When a C atom (bonded to 2 H and 2 C; one of 2 alike) of intact adsorbed BuSH on bare Mo(110) (coverage 0.89 per nm²) is calculated with r2SCAN ΔSCF on r2SCAN+rVV10 geometries (remark: not checked against measurements; at best metastable, as a reacted form is lower), the initial-state part of the C 1s shift (relative to C bonded to 2 H and 2 C in gaseous BuSH, 1.52 and 1.53 Å from its heavy neighbours, after adding the adsorbate-free surface's work function) is 0.84 eV. When a C atom (in C4HF5, which has no bond to the surface; bonded to 2 C and F) of reacted hexafluorobutadiene (split into C4HF5 (with H from the slab, with no bond to the surface) and HF (with H from the slab, with no bond to the surface)) on (111) face of TiN with a full O adlayer, one-third H-capped, occupying the positions of the missing next N layer (coverage 1.08 per nm²) is calculated with r2SCAN ΔSCF on r2SCAN+rVV10 geometries (remark: not checked against measurements; an idealized termination; other products may be lower), the initial-state part of the C 1s shift (relative to C bonded to 2 C and F in gaseous C4F6, after adding the adsorbate-free surface's work function) is -1.92 eV. We ran PBEsol ΔSCF on HSE06 geometries on a C atom (bonded to 3 Si at 1.87 to 1.90 Å and 1 Al at 1.99 Å; 3.0 Å from the defect's centre; 0.8 Å into the 4H-SiC from the interface at the C face (000-1) of 4H-SiC) at a C dangling bond (backed by three Si) (charge 0; spin moment 1 μB; 1.1 Å into the 4H-SiC from the interface at the C face (000-1) of 4H-SiC) in a stack of Al2O3 on 4H-SiC(0001) (remark: atoms' shifts narrowly missed their lab check; one small model of the interface) and found that its initial-state part of the C 1s shift (relative to the same atom without the defect) is -0.02 eV and its final-state (screening) part of the C 1s shift (relative to the same atom without the defect) is -0.03 eV. When a C atom (bonded to 3 H and C) of intact adsorbed BuNH2 on Ru(0001), with a quarter layer of O in hcp hollows (2×2) (coverage 0.99 per nm²) is calculated with r2SCAN ΔSCF on r2SCAN+rVV10 geometries (remark: not checked against measurements), the initial-state part of the C 1s shift (relative to C bonded to 3 H and C in gaseous BuNH2, after adding the adsorbate-free surface's work function) is 0.85 eV. We ran r2SCAN ΔSCF on r2SCAN+rVV10 geometries on a C atom (in C4H11NSi; bonded to 2 H and Si) of the adsorbed product of the step O-SiMe2(NMe2)* + H → O-SiMe(NMe2)(CH2)* + H2 (earlier: SiMe2(NMe2)2 binds at O-H and loses NMe2 as HNMe2) on hydroxylated α-cristobalite SiO2(101) (single silanols, 4.9 OH/nm²) (coverage 0.61 per nm²) (remark: not checked against measurements; the product may have lower forms; about the mean of a spin-split line) and found that its initial-state part of the C 1s shift (relative to C bonded to 3 H and Si in gaseous SiMe2(NMe2)2) is 1.45 eV. We ran r2SCAN ΔSCF on r2SCAN+rVV10 geometries on a C atom (bonded to 2 H, N and C; one of 2 alike) of intact adsorbed ethylenediamine on clean Cu(111) surface (coverage 1.14 per nm²) (remark: not checked against measurements) and found that its initial-state part of the C 1s shift (relative to C bonded to 2 H, N and C in gaseous ethylenediamine, after adding the adsorbate-free surface's work function) is 2.37 eV. We ran r2SCAN ΔSCF on r2SCAN+rVV10 geometries on a C atom (in C9H9O3Ru; bonded to 2 H, C and Ru; C-C 1.43 Å, C-Ru 2.18 Å) of the adsorbed product of the step Ru(dmbd)(CO)3 → C9H9O3Ru* + H* (Ru(dmbd)(CO)3 dissociates at a C-H bond of one of the diene's methyls; dmbd = 2,3-dimethylbutadiene) on bare Pt(111) (coverage 0.94 per nm²) (remark: not checked against measurements; the program warned about the relaxation's electronic state; the product may have lower forms) and found that its initial-state part of the C 1s shift (relative to C bonded to 2 H, C and Ru in gaseous Ru(dmbd)(CO)3, after adding the adsorbate-free surface's work function) is 1.93 eV. We ran r2SCAN ΔSCF on r2SCAN+rVV10 geometries on a C atom (bonded to 3 H and C) of intact adsorbed EtSH on clean NiSi(010) (Pnma setting, b the shortest axis) (coverage 0.89 per nm²) (remark: not checked against measurements; the thin slab distorts; the surface is metastable, as it has a lower form; at best metastable, as a reacted form is lower) and found that its initial-state part of the C 1s shift (relative to C bonded to 3 H and C in gaseous EtSH, after adding the adsorbate-free surface's work function) is 0.84 eV. When a C atom (in CF; bonded to F, and to O and Ga of the surface) of reacted CF2 (split into CF (on Ga and O) and F (on Ga and Zn)) on bare a-InGaZnO4 (coverage 0.86 per nm²) is calculated with r2SCAN ΔSCF on r2SCAN+rVV10 geometries (remark: not checked against measurements; one small patch, and a learned potential made the glass; other products may be lower), the initial-state part of the C 1s shift (relative to C bonded to 2 F in gaseous CF2) is 0.70 eV. When a C atom (in C4H12NSi; bonded to 3 H and Si; one of 2 alike) of reacted SiMe3(NMe2) (split into C4H12NSi (on Ir and O) and CH3 (on O)) on Ir(111)-(2×2) with 0.25 ML of O in fcc sites (coverage 0.98 per nm²) is calculated with r2SCAN ΔSCF on r2SCAN+rVV10 geometries (remark: not checked against measurements; other products may be lower), the initial-state part of the C 1s shift (relative to C bonded to 3 H and Si in gaseous SiMe3(NMe2), after adding the adsorbate-free surface's work function) is 1.97 eV. We ran r2SCAN ΔSCF on r2SCAN+rVV10 geometries on a C atom (bonded to H, 2 C and Ru; one of 8 alike) of intact adsorbed RuCp2 on clean RuAl(110) (coverage 1.00 per nm²) (remark: not checked against measurements; at best metastable, as a reacted form is lower) and found that its initial-state part of the C 1s shift (relative to C bonded to H, 2 C and Ru in gaseous RuCp2, after adding the adsorbate-free surface's work function) is 1.34 eV. We ran r2SCAN ΔSCF on r2SCAN+rVV10 geometries on a C atom (bonded to 2 H and 2 C) of intact adsorbed EtCOOH on CoSi2(111) (bare, Si-Co-Si termination) (coverage 0.91 per nm²) (remark: not checked against measurements; at best metastable, as a reacted form is lower) and found that its initial-state part of the C 1s shift (relative to C bonded to 2 H and 2 C in gaseous EtCOOH, after adding the adsorbate-free surface's work function) is 1.77 eV. When a C atom (bonded to 2 O and C) of intact adsorbed acetic acid on bare Si0.5Ge0.5(100), with buckled dimers (p(2×2)) (coverage 0.82 per nm²) is calculated with r2SCAN ΔSCF on r2SCAN+rVV10 geometries (remark: not checked against measurements; one random arrangement of the alloy), the initial-state part of the C 1s shift (relative to C bonded to 2 O and C in gaseous AcOH) is 2.55 eV. We ran r2SCAN ΔSCF on r2SCAN+rVV10 geometries on a C atom (in a molecule with no bond to the surface; bonded to H, 2 C and Ru; one of 8 alike) of intact adsorbed Ru(EtCp)2 on clean NiAl(110) (coverage 1.08 per nm²) (remark: not checked against measurements) and found that its initial-state part of the C 1s shift (relative to C bonded to H, 2 C and Ru in gaseous Ru(EtCp)2, 1.43, 1.43 and 2.18 Å from its heavy neighbours, after adding the adsorbate-free surface's work function) is 0.54 eV. When a C atom (bonded to H and 2 O) of intact adsorbed HCOOH on bare Ge(100) in the p(2×2) buckled-dimer reconstruction (coverage 0.78 per nm²) is calculated with r2SCAN ΔSCF on r2SCAN+rVV10 geometries (remark: not checked against measurements), the initial-state part of the C 1s shift (relative to C bonded to H and 2 O in gaseous HCOOH) is 1.55 eV. We ran r2SCAN ΔSCF on a C_{O}-N_{O} pair in α-Al2O3 (R-3c, No. 167) (charge -1, atom: C with 1 N at 1.85 Å and 4 Al at 1.90 to 2.08 Å, part of the defect) (remark: such values missed their lab check) and found that its initial-state part of the C 1s shift (relative to C on Al's site at charge +1) is -10.04 eV. When C_{O} in β-Ga2O3 (charge 0, on the O site with 3 Ga at 1.84 to 1.94 Å, atom: C with 1 O at 1.62 Å and 3 Ga at 1.94 to 1.97 Å, part of the defect) is calculated with r2SCAN ΔSCF (remark: such values missed their lab check), the initial-state part of the C 1s shift (relative to interstitial C at charge +4) is -7.39 eV. We ran PBEsol ΔSCF on HSE06 geometries on a C atom (bonded to 1 C at 1.57 Å and 3 Si at 1.92 to 1.95 Å; 1.6 Å from the defect's centre; 1.3 Å into the 4H-SiC from the interface at the Si face (0001) of 4H-SiC) at a C dangling bond (backed by three C, a C on a Si site of the top layer) (charge 0; spin moment 1 μB; 1.1 Å into the 4H-SiC from the interface at the Si face (0001) of 4H-SiC) in a stack of atomistic model 4 of SiO2 on the basal planes of 4H-SiC (remark: atoms' shifts narrowly missed their lab check; one small model of the interface) and found that its initial-state part of the C 1s shift (relative to the same atom without the defect) is 0.16 eV and its final-state (screening) part of the C 1s shift (relative to the same atom without the defect) is -0.02 eV. When a C atom (bonded to 2 O and C) of intact adsorbed acetic acid on hydroxylated monoclinic HfO2(-111), with 2.3 terminal OH and 2.3 bridging OH per nm² (coverage 0.76 per nm²) is calculated with r2SCAN ΔSCF on r2SCAN+rVV10 geometries (remark: not checked against measurements; at best metastable, as a reacted form is lower), the initial-state part of the C 1s shift (relative to C bonded to 2 O and C in gaseous AcOH) is 0.86 eV. We ran r2SCAN ΔSCF on r2SCAN+rVV10 geometries on a C atom (in C5HF6O2; bonded to O and 2 C; one of 2 alike) of reacted hexafluoroacetylacetone (enol) (split into C5HF6O2 (on Zr) and H (on O)) on hydroxylated monoclinic ZrO2(-111), with 4.5 bridging OH per nm² (coverage 0.75 per nm²) (remark: not checked against measurements; other products may be lower) and found that its initial-state part of the C 1s shift (relative to C bonded to O and 2 C in gaseous Hhfac, 1.23, 1.43 and 1.54 Å from its heavy neighbours) is -0.18 eV. When As_{C} in cubic diamond (C) (charge +1, atom: C with 3 C at 1.52 Å and 1 As at 1.77 Å, 1.8 Å from the defect) is calculated with r2SCAN ΔSCF (remark: such values missed their lab check), the initial-state part of the C 1s shift (relative to the perfect crystal) is 0.85 eV. When a C atom (bonded to H, 2 C and Mg; one of 5 alike) of intact adsorbed MgCp2 on clean Rh(111) surface (coverage 1.01 per nm²) is calculated with r2SCAN ΔSCF on r2SCAN+rVV10 geometries (remark: not checked against measurements; partly dissociated, with a bond stretched by over 18%; at best metastable, as a reacted form is lower), the initial-state part of the C 1s shift (relative to C bonded to H, 2 C and Mg in gaseous MgCp2, after adding the adsorbate-free surface's work function) is 1.69 eV. We ran r2SCAN ΔSCF on C on Si's site next to interstitial H in 4H-SiC (P63mc) (4H polytype, charge +1, on the Si site with 4 C at 1.88 to 1.89 Å, atom: C with 3 C at 1.53 to 1.54 Å, part of the defect) (remark: such values missed their lab check) and found that its initial-state part of the C 1s shift (relative to the mean over C's sites in the perfect crystal) is 4.44 eV. When a C atom (bonded to H and 2 O) of intact adsorbed HCOOH on bare, unpassivated (101) surface of the anatase polymorph of TiO2 (coverage 0.86 per nm²) is calculated with r2SCAN ΔSCF on r2SCAN+rVV10 geometries (remark: not checked against measurements), the initial-state part of the C 1s shift (relative to C bonded to H and 2 O in gaseous HCOOH) is 1.17 eV.